[DFT-r2SCAN] near-interface C_O plus H in an a-SiO2/a-InGaZnO4 stack, 2.2 Å deep in a-InGaZnO4, measured from interface 2 (remark: one site in one model; includes a wider rearrangement of the stack; an unsure charge correction; the passivant doesn't stay bonded at the defect; not checked against measurements): passivation reaction energy (negative if exothermic) exchanging atoms with H2 molecules (Fermi level at mid-gap of amorphous InGaZnO4) = -1.07 eV
[PBEsol ΔSCF on HSE06 geometries] amorphous Al2O3 on amorphous InGaZn4O7, Zn atom (bonded to 2 O at 2.00 to 2.15 Å and 1 Al at 2.77 Å; 1.2 Å from the defect's centre; 0.6 Å into the amorphous InGaZn4O7 from the interface) at an O vacancy (charge 0; 0.1 Å into the amorphous Al2O3 from the interface) in a stack (remark: atoms' shifts narrowly missed their lab check; one small model of the interface; includes a wider rearrangement of the stack): core-level Zn 2p binding-energy shift (relative to the mean line inside the amorphous InGaZn4O7 without the defect) = 0.13 eV, initial-state part of the Zn 2p shift (relative to the mean line inside the amorphous InGaZn4O7 without the defect) = 0.85 eV, final-state (screening) part of the Zn 2p shift (relative to the mean line inside the amorphous InGaZn4O7 without the defect) = -0.72 eV
[HSE06 ΔSCF on r2SCAN+rVV10 geometries] hydroxylated α-Al2O3(0001) (15.3 bridging OH/nm²), W atom (in C10H24N3W; bonded to 3 N, and to 3 O of the surface) of the adsorbed product of the step O-H* + W(NtBu)2(NMe2)2 → O-W(NtBu)2(NMe2)* + HNMe2, adsorbate coverage of 0.73 per nm² (remark: its lab check passed, but had no case like this; its calibration, in a metal, may not carry over; the product may have lower forms; less sure for a transition metal in a compound): core-level W 4f7/2 binding energy (from the vacuum level of the adsorbate-free surface, calibrated to one measured line) = 37.34 eV
[PBEsol on HSE06 geometries] alpha-quartz SiO2, (Zr_{Si}–Zr_{Si}) defect complex, -1 charge state, S = 1/2, symmetry close to C1 (remark: a lower, rearranged state exists): net spin on all the O atoms = 0.34 electrons, net spin on all the Si atoms = 0.02 electrons, net spin on all the Zr atoms = 0.65 electrons
[r2SCAN+rVV10] perovskite SrTiO3:Nd,Al (2 Nd_Sr + 2 Al_Ti per 8 f.u.), Cm (No. 8), single SQS cell at zero stress, a ≤ b ≤ c in the pseudocubic setting (remark: not checked against measurements; functionals disagree on whether it's polar; the cell is polar, so this may be a frozen ferroelectric's response; omits the quantum motion that keeps real SrTiO3 non-polar; includes local shifts around the defects): ionic polarization from formal charges = 2.8 μC/cm²
[LAK on r2SCAN geometries] InGaZnO4 (amorphous, quench rate = 270 K/ps), Ga atom (bonded to 5 O; 3.51 Å from the defect) at an O vacancy with one H 3.5 Å away (charge -1; as H on metal; the missing O was bonded to 1 In and 3 Zn; the metals nearest to the vacant site are In at 1.6 Å, In at 1.8 Å, Zn at 2.0 Å, Zn at 3.6 Å and In at 3.9 Å) (remark: such values missed their lab check; a learned potential made the glass; metals trap two of the electrons, and in HSE06 such forms are almost never as stable as charge +1; includes a lasting rearrangement of the glass): quadrupole coupling C_Q of ⁷¹Ga = -17.5 MHz
[B3LYP-D4/C-PCM] the third transition state in the aqueous cleavage of the Si-Ge bond of SiH3-GeH3 (a cluster model of SiGe) by OH⁻ with N(CH3)4⁺, 3 further explicit waters, etchant at 1 mol/L, its parts already together, associative path; at this point: H transfer: Si-Ge distance (bond to the leaving group) = 4.138 Å, magnitude of the imaginary frequency = 1347 cm-1
[DFT-HSE06] O vacancy near the amorphous SiO2/β-Ga2O3(-201) interface, 1.2 Å into the β-Ga2O3 from interface 2, at a site bonded to 3 Ga + 1 Si (remark: one site in one model): net spin moment (charge state +1) = 1 μB, shortest distance across the vacancy, Ga-Ga (charge state +1) = 3.25 Å, largest Hirshfeld spin of one atom, on Si (charge state +1) = 0.52 μB
[DFT-HSE06] an adatom of Au on free-standing monolayer WSe2 (2H) under 4% biaxial tension (remark: such values missed their lab check): transition level above valence band (+1/0) = 0.32 eV, transition level below conduction band (+1/0) = 1.17 eV, transition level relative to the vacuum level (+1/0) = -5.27 eV, transition level above valence band (0/-1) = 1.73 eV, transition level below conduction band (0/-1) = -0.25 eV, transition level relative to the vacuum level (0/-1) = -3.86 eV
[DFT-r2SCAN] Ga-Zn-O in the amorphous phase (Ga:Zn at. ratio 1:5), O atom (bonded to 1 Ga and 3 Zn; 3.87 Å from the defect) at an O vacancy with one H 2.8 Å away (charge -1; as H on metal; the missing O was bonded to 1 Ga and 2 Zn; the metals nearest to the vacant site are Zn at 1.5 Å, Ga at 1.6 Å, Zn at 1.9 Å, Zn at 3.2 Å and Zn at 3.5 Å) (remark: such values missed their lab check; a learned potential made the glass; metals trap two of the electrons, and in HSE06 such forms are almost never as stable as charge +1): quadrupole coupling C_Q of ¹⁷O = 2.68 MHz, field-gradient asymmetry η = 0.82
[DD-PBE0 on HSE06 geometries] monoclinic HfO2 (P21/c, no. 14), (Ca_{Hf}–V_{O}) defect complex, net charge -1, electron spin 1/2, host O site with 3 bonds to Hf averaging 2.08 Å, symmetry close to C1: net spin on all the Ca atoms = 0.12 electrons, net spin on all the Hf atoms = 0.57 electrons, net spin on all the O atoms = 0.30 electrons
[rev-vdW-DF2] surface reaction CH3CH(CH3)OH_ads → CH3CH(CH2)OH_ads + H_ads on Mo(110) with 3.6 × 10¹⁴ cm⁻² of preadsorbed PF3, 1.12 nm² of surface per periodic cell: C-H distance in the transition state (breaking bond) = 1.51 Å, magnitude of the transition state's imaginary frequency (rigid slab) = 986 cm-1, net Bader charge on the adsorbate in the transition state = -0.28 e, zero-point correction to the forward barrier = -0.16 eV
[DD-r2SCAN] bixbyite In2O3, (Mg_{In}–Sn_{In}) defect complex, most stable configuration of each charge state (remark: not checked against measurements): transition level above valence band (+1/0) = 1.01 eV, pressure coefficient of the transition level's height above the valence band (+1/0) = -7 meV/GPa, pressure coefficient of the transition level's depth below the conduction band (+1/0) = 42 meV/GPa
[PBEsol on HSE06 geometries] rutile TiO2 (P42/mnm), Mo on Ti's site, charge +1, spin 1/2, about Cs symmetry, nucleus: Ti with 6 O at 1.91 to 2.02 Å, 2.99 Å from the atom with the most spin, mean of 2 alike (remark: hardly checked against measurements for such a metal; its structure isn't quite that of the measured centre): isotropic ⁴⁷Ti hyperfine coupling a = -8.61 MHz, axial ⁴⁷Ti hyperfine coupling b (A∥ = a + 2b) = -0.11 MHz
[optB88-vdW//rev-vdW-DF2] MeCp overlayer on Rh(100), 1.82 nm² of surface per periodic cell (remark: not checked against measurements; a forced packing, past saturation): mean formation energy per adsorbate (3.3 per nm², against CH4(g) and H2(g)) = 4.57 eV
[DFT-r2SCAN] non-crystalline In–Ga–Zn oxide with [In]:[Ga]:[Zn] = 5:1:3, O atom (neighbours Zn at 2.08 Å (which has 4 O), In at 2.17 Å (6 O), In at 2.18 Å (6 O), In at 2.29 Å (5 O)), pristine structure from quench run 5 (remark: not checked against measurements; a learned potential made the glass): initial-state O 1s binding-energy shift (relative to its element's mean in the defect-free film) = -0.02 eV
[r2SCAN+rVV10] hydroxylated hexagonal La2O3(0001) (10.0 OH nm⁻²), reaction O-H* + O-Ta(NtBu)(NEt2)2* → (O)2Ta(NtBu)(NEt2)* + HNEt2 (later ligand exchange; following O-H* + Ta(NtBu)(NEt2)3 → O-Ta(NtBu)(NEt2)2* + HNEt2; the grafted Ta is bonded to one O and one OH of the surface), cell cross-section 1.20 nm² parallel to the surface (remark: other bonds change too): zero-point correction to the activation barrier = -0.07 eV
[r2SCAN on HSE06 geometries] C (Fd-3m, no. 227), (Al_{C}–C_{i}) defect complex, 0 charge state, S = 1/2, symmetry close to C1: net spin on all the Al atoms = 0.00 electrons, net spin on all the C atoms = 1.00 electrons
[DFT-HSE06] vacant As site near the interface of Al2O3 with As-terminated GaAs(001), 3.6 Å into the GaAs from interface 1, the upper As-terminated (001) face of GaAs against Al2O3, at a site bonded to 4 Ga (remark: one site in one model): net spin moment (charge state +2) = 1 μB, shortest distance across the vacancy, Ga-Ga (charge state +2) = 4.01 Å, largest Hirshfeld spin of one atom, on Ga (charge state +2) = 0.37 μB
[DFT-r2SCAN] non-crystalline In–Ga–Zn oxide with [In]:[Ga]:[Zn] = 3:1:1, O atom (of a hydroxyl; neighbours Zn at 2.00 Å (which has 4 O), In at 2.24 Å (5 O), In at 2.52 Å (5 O); H at 0.992 Å; 0.99 Å from the defect) at an O vacancy holding two H (charge +2; as one H on metal and a hydroxyl; the missing O was bonded to 3 In and 1 Zn; nearest metals In at 2.1 Å, In at 2.2 Å, Zn at 2.7 Å, In at 2.7 Å and Zn at 2.9 Å) (remark: not checked against measurements; a learned potential made the glass; without the cell's charged background, about 0.2 eV higher per unit of positive charge; with the core hole its sign may differ): initial-state O 1s binding-energy shift (relative to its element's mean in the defect-free film) = 0.81 eV, initial-state O 1s binding-energy shift (relative to the same atom without the defect) = 0.95 eV
[r2SCAN+rVV10] amorphous SiO2 with one OH group to six Si (modelled as Si36O75H6), reaction Si-OH + H2S → Si-SH + H2O of one molecule with one Si-OH bond, at one 1.61 Å bond picked as typical, with the attacked Si bonded to 4 O, and the leaving O to 1 H and 1 Si at an angle of 120° to the bond, in the product (remark: the glass is a bond-switching model): distance from the attacked Si to the molecule's S = 2.09 Å
[r2SCAN+rVV10] tetragonal-phase (P4mm) PbTiO3(001) with RuO2-terminated SrRuO3(001) top and bottom contacts shorted together, 17 cation planes thick, ending in PbO, cubic perovskite SrRuO3 strained to fit the film, abrupt single-domain model, with La in place of all the outermost cations at its top interface, polarized away from the top interface, at the interface that the polarization points away from (remark: not checked against measurements): areal density of contacts from the film's O to the electrode's Ru = 6.6 per nm², shortest length of contacts from the film's O to the electrode's Ru = 1.99 Å, mean length of contacts from the film's O to the electrode's Ru = 1.99 Å, areal density of contacts from the film's La to the electrode's O = 26.6 per nm², shortest length of contacts from the film's La to the electrode's O = 2.76 Å, mean length of contacts from the film's La to the electrode's O = 2.76 Å
[r2SCAN+rVV10] Ru(0001), with a quarter layer of O in hcp hollows (2×2), band of the C-H stretch of CH3 bonded to three Ru (the lower in wavenumber of 2 such; one mode per cell) at the reacting site after the step AlMe3 → AlMe2* + Me*, cell covering 1.0 square nanometres (remark: such values missed their lab check in r2SCAN+rVV10; the product may have lower forms): harmonic wavenumber = 2571 cm-1, anharmonic wavenumber (Morse estimate) = 2438 cm-1, harmonic wavenumber with D in place of H = 1872 cm-1
[DFT-r2SCAN] HfZrO4 (Pc, no. 7), (Al_{Zr}–W_{Hf}) defect complex, ferroelectric orthorhombic phase with alternating (001) planes of Hf and Zr, q = +1 (remark: such values missed their lab check): initial-state O 1s binding-energy shift from the perfect crystal (one atom 1.3 Å from the defect's centre) = 0.69 eV, initial-state O 1s binding-energy shift from the perfect crystal (one atom 1.7 Å from the defect's centre) = -0.16 eV, initial-state O 1s binding-energy shift from the perfect crystal (one atom 2.2 Å from the defect's centre) = 0.84 eV, initial-state O 1s binding-energy shift from the perfect crystal (one atom 2.5 Å from the defect's centre, the 3rd highest in value of 3 sorts there) = -0.31 eV, initial-state O 1s binding-energy shift from the perfect crystal (one atom 2.5 Å from the defect's centre, the 2nd highest in value of 3 sorts there) = -0.15 eV, initial-state O 1s binding-energy shift from the perfect crystal (one atom 2.5 Å from the defect's centre, the highest in value of 3 sorts there) = 1.41 eV
[DFT-r2SCAN] amorphous In-Zn oxide (In:Zn = 1:2), In atom (bonded to 5 O; 3.57 Å from the defect) at interstitial H (charge -1; as H on metal; nearest metals In at 1.9 Å, In at 2.0 Å, Zn at 2.8 Å, In at 2.9 Å and Zn at 3.1 Å) (remark: not checked against measurements; a learned potential made the glass; usually not the lowest form at this charge; without the cell's charged background, about 0.2 eV higher per unit of positive charge; with the core hole its sign may differ): initial-state In 1s binding-energy shift (relative to its element's mean in the defect-free film) = -0.24 eV, initial-state In 1s binding-energy shift (relative to the same atom without the defect) = -0.05 eV
[r2SCAN+rVV10] bare (111)-oriented palladium surface, Si atom (in Cl3Si; bonded to 3 Cl, and to 3 Pd of the surface) of reacted Si2Cl6 (split into Cl3Si (on Pd), 2 × Cl (on Pd) and ClSi (on Pd)), adsorbate coverage of 0.95 per nm² (remark: other products may be lower): shortest bond length Si-Cl = 2.10 Å, longest bond length Si-Cl = 2.18 Å, shortest bond length Si-Pd (to the surface) = 2.38 Å, longest bond length Si-Pd (to the surface) = 2.47 Å, height above the adsorbate-free surface's top heavy atom = 1.9 Å
[HSE06-D3//r2SCAN+rVV10] GaEt3 adsorbed on bare In0.5Ga0.5As(110), molecular adsorbate, areal density 0.69 nm⁻² (remark: the same calculation in r2SCAN+rVV10 missed its lab check; the alloy is an ordered stand-in): adsorption energy (negative if bound) = -1.56 eV
[r2SCAN on HSE06 geometries] monoclinic Ga2O3, (C_{O}–Sn_{Ga}) defect complex, charge 0, spin 1/2, on the Ga site with 6 O at a mean 2.00 Å and the O site with 3 Ga at a mean 1.87 Å, about Cs symmetry, nucleus: Ga with 3 O at 1.86 to 1.89 Å and 1 C at 1.87 Å, 1.87 Å from the atom with the most spin, mean of 2 alike (remark: this charge is never the stable one): quadrupole coupling eQVzz/h of ⁶⁹Ga = -38.5 MHz, net spin on the atom (in its Voronoi cell) = 0.007 electrons
[DFT-HSE06] β-Si3N4, (Si_{N}–Si_{N}) defect complex, charge +1, spin 1/2, on the N site with 3 Si at a mean 1.73 Å and the N site with 3 Si at a mean 1.73 Å, about C3 symmetry, nucleus: N with 3 Si at 1.78 Å, 5.29 Å from the atom with the most spin (remark: this charge is never the stable one): principal ¹⁴N hyperfine value (smallest in size) = 4.76 MHz, principal ¹⁴N hyperfine value (middle in size) = 4.76 MHz, principal ¹⁴N hyperfine value (largest in size) = 15.0 MHz, core-polarization part of the isotropic ¹⁴N hyperfine coupling = -3.32 MHz
[r2SCAN on r2SCAN+rVV10 geometries] bare Ge(100), with buckled dimers (p(2×2)), Si atom (bonded to H and 3 C) of intact adsorbed SiHMe3, coverage 0.78 per nm²: Bader charge of Si (ground state) = 2.73 e, Bader charge of Si (with the core hole, counting its charge) = 1.66 e, adsorbate's gain of Bader electrons with the core hole (which overstates the charge transfer) = 0.27
[r2SCAN+rVV10] Si0.5Ge0.5(100)-(2×1), with one Cl on each dimer atom, etch step (*Si)2(*SiCl)GeCl + H(g) → (*Si)(*SiCl)GeHCl + *Si• (H• breaking the Ge-Si back bond, from the Ge side), at a site with one Ge that starts bonded to Cl at 2.16, Si at 2.40, Si at 2.41 and Si at 2.46 Å, whose 2.41 Å bond breaks, 1.22 nm² cell (remark: not checked against measurements; one random arrangement of the alloy; the product isn't quite the equation's): reaction energy (from the separated reactants to the product, at the best site found) = -0.89 eV
[rev-vdW-DF2] CH3C(CH2)CH2 on the (101) face of Al/Cu-terminated θ-CuAl2 (remark: the surface itself rearranges): net Bader charge on the adsorbate = -0.65 e, work function change on adsorption (one adsorbate per 1.41 nm²) = -0.39 eV, highest harmonic wavenumber of the adsorbate = 3108 cm-1